SiBiTe3 (P-31m) by PET-OMAD-S+D3(BJ) (machine-learned potential) -> K0 33 GPa